When the Ac-Ir-Tl-In compound Ac₂IrTl₄In₄ [P4/mmm] (wavelength: 633, thickness: 10) is calculated with DFT (r2SCAN), the CIE 1976 a,b chroma is 8, the α_sol (flat surface) is 32 %, the light transmittance τv of a layer of thickness 10 nm under daylight illumination is 25 %, the spectral width of the hyperbolic region is 0.00 eV and the polarised reflectance contrast ΔR at 633 nm is 4 points.